Simulation summary

YCu6Ga6 (Immm), (001) surface by r2SCAN meta-GGA → ΔE_ads of undissociated NH3 at the r²SCAN level -1.11 eV
RbHf8N9 (P-3m1, #164) by r2SCAN meta-GGA → magnetic moment 0.00 μB/atom
RbNbSe2 (P6_3/mmc, #194) by DD-r2SCANH with spin-orbit coupling → excess of the smallest direct bandgap over the fundamental bandgap at the DD-r2SCANH level 0.15 eV
CsNi20Sn4Te8 (Cmmm) by r2SCAN+rVV10 → bulk modulus 25 GPa
TaWGaB2 (Pmmn, #59), V(Ga)^0, under gallium-rich conditions by r2SCAN meta-GGA → E_f 0.77 eV
Mg13Al16 (I-43m, #217), (100) face by r2SCAN meta-GGA → workfunction 4.07 eV
chalcopyrite AgInS2 (I-42d) by r2SCAN+rVV10 → calculated lowest direct bandgap 0.78 eV; vs experiment: band gap 1.9 eV (chalcopyrite)
CuPt-ordered Ga2SbAs (R3m) by r2SCAN meta-GGA → crystal density 5.40 g/cm³, signed distance to the hull of all other phases (positive above) 40 meV/atom, cohesive energy 3.07 eV per atom, Fermi-level density of states 0.01 per eV per atom
gallium(II) sulfide (Pnnm, #58) by r2SCAN meta-GGA → calculated bandgap 2.13 eV; vs experiment: GaS (P63/mmc): band gap 2.53 eV
Li2Sr3CaY2Mg10N12 (P3m1) by r2SCAN meta-GGA → crystal density 3.75 g/cm³, signed distance to the hull of all other phases (positive above) 21 meV/atom, cohesive energy 4.11 eV per atom
YPd4AgHg (Cmmm, #65) by r2SCAN meta-GGA → magnetic moment 0.00 μB/atom
Na2C12(BH4) (P3m1) by r2SCAN+rVV10 → atomic volume 9.1 Å^3/atom
MgZnSnO4 (I-42d, #122) by r2SCAN meta-GGA → formation energy -2.14 eV per atom
chromium niobate (I4_1md, #109), (100) face by r2SCAN meta-GGA → E_surf 0.94 J/m2
Zr6Pd2Ag (I4/mmm) by r2SCAN meta-GGA → atomic volume 20.5 Å^3/atom
W2Ir2C (P63/mmc) by r2SCAN meta-GGA → magnetic moment 0.00 μB/atom
NbRh3 (P6_3/mmc, #194) by r2SCAN meta-GGA → average vacancy-set energy 2.59 eV
PbCu4Au3O12 (Cmmm, #65) by r2SCAN meta-GGA → maximum local moment m_max 0.81 Bohr magnetons, spontaneous magnetization 0.00 T, unsigned degree of spin polarisation at EF 0.00 %, energy advantage of parallel spin alignment over the best alternative arrangement -22 meV per magnetic atom
Sc6Ni13Pt3Si7 (R3m, #160), He(i) by r2SCAN meta-GGA → Eb of one added He atom -1.09 eV, V(host + one He atom) − V(host) 2.5 Å³, change in total magnetization of the cell upon insertion of one He atom -0.82 Bohr magnetons
TiGe3O8 (P2_1/c, #14), Cu(i) by r2SCAN, against HSE06's band edges → donor energy level below the bottom of the conduction band 0.52 eV, min(ET − EV, EC − ET) for the deepest defect level 1.39 eV
CaCu5 (P6/mmm, #191) by r2SCAN meta-GGA → G-modulus 45 GPa, Young modulus 117 GPa
CuPS (Pbcn, #60) by HSE06 hybrid DFT → calculated bandgap 1.57 eV
AlGe2VO8 (Cmmm) by r2SCAN+rVV10 → bulk modulus 246 GPa
Zn3Mo2O9 (P2_1/m, #11), (010) face by r2SCAN meta-GGA → E_surf 0.50 J/m2